r2SCAN+rVV10 gives an unsupported 8-cation-layer (011) slab cleaved from ferroelectric o-HfO2 (Pca21) (polar axis c, with 2 H2O taken up on each face per 37 Å² cell) (remark: not checked against measurements) a percentage change from bulk in the separation of cation layers 7 and 8 (labelled from the positively polarised face) of -8.2 %.
r2SCAN+rVV10 predicts that an unsupported 8-cation-layer (101) slab cleaved from ferroelectric o-Hf0.5Zr0.5O2 (Pca21) (polar axis c, Hf and Zr in alternate planes, at -3% biaxial strain, with 1 × (OH⁻ added on the positive face and H⁺ added on the negative face) per 35 Å² cell) (remark: not checked against measurements) has a percentage change from bulk in the separation of cation layers 7 and 8 (labelled from the positively polarised face) of -8.4 %.
r2SCAN+rVV10 predicts that an unsupported 12-cation-layer (101) slab cleaved from ferroelectric o-ZrO2 (Pca21) (polar axis c, with 1 × (F⁻ added on the positive face and O replaced by F on the negative face) per 37 Å² cell) (remark: not checked against measurements) has a percentage change from bulk in the separation of cation layers 7 and 8 (labelled from the positively polarised face) of -0.3 %, a percentage change from bulk in the separation of cation layers 8 and 9 (labelled from the positively polarised face) of 0.7 %, a percentage change from bulk in the separation of cation layers 9 and 10 (labelled from the positively polarised face) of -1.6 %, a percentage change from bulk in the separation of cation layers 10 and 11 (labelled from the positively polarised face) of 5.8 % and a percentage change from bulk in the separation of cation layers 11 and 12 (labelled from the positively polarised face) of -9.6 %.